interstitial O atom in the vicinity of the a-HfO₂/a-SiO₂ interface, host a-HfO₂, depth from interface 1: 5.3 Å, bonded neighbors: 2 O at q = +2, 3 Hf at q = -2 by HSE06 (remark: one site in one model; this method missed its lab check) -> A_iso(17O) of the atom with the highest spin population, q = -1 -57.8 MHz
Zn on Al's site near the interface of amorphous Al2O3 on amorphous InGaZnO4, 0.9 Å into the amorphous Al2O3 from interface 1, at a site bonded to 4 O by HSE06 (remark: one site in one model; this method missed its lab check) -> A_iso(17O) of the atom with the highest spin population, q = 0 -92.7 MHz
regular O atom (as a self-trapping site) near the interface of amorphous HfO2 on amorphous In3GaZn2O8, 1.3 Å from interface 1 in a-In₃GaZn₂O₈, coordinated by 1 Hf and 2 In by HSE06 (remark: one site in one model; this method missed its lab check) -> A_iso(17O) of the atom with the highest spin population, q = +1 -63.7 MHz
O interstitial near the interface of a-Al₂O₃ and the (-201) face of β-phase Ga₂O₃, 0.7 Å into the β-Ga2O3 from interface 1, bonded to 3 Ga at charge +1, bonded to 3 Ga at charge -2 by HSE06 (remark: one site in one model; its depth differs with its charge; this method missed its lab check) -> A_iso(17O) of the atom with the highest spin population, q = -1 -45.1 MHz